DFT results

GGA-PBEsol predicts that tetragonal YCuTl₅ [P4/mmm] (remark: without LO-TO splitting) has a highest-frequency Γ mode without LO–TO splitting of 136 cm⁻¹.